Computed values

Q: What does r2SCAN-L give for delafossite PdCoO₂ (+3% shear, axes [11̄00] and [0001])?
A: The electronic DOS in a window of about ±0.2 eV centered on the Fermi energy is 0.150 states/eV per atom.

Task: estimate the r2SCAN result for Rh₂Pt₄In₇Sn (Pm) (uniaxially strained by -1.6% along [100]).
Answer: volume per atom 21 Å^3/atom